Computed values

compound, symmetry, theory, remark, E_f [eV/atom]
Pb4SSe2Te, No. 119, PET-MAD-S 1.6 (machine-learned potential), -, -0.61
PbSnS3, Cmcm, r²SCAN+SOC, -, -0.52
AuAg4In, No. 65, DFT-HSE06, -, -0.09
TaRuPd4, No. 216, DFT (LDA), doubtful: it includes the strain energy of another functional's geometry, 0.19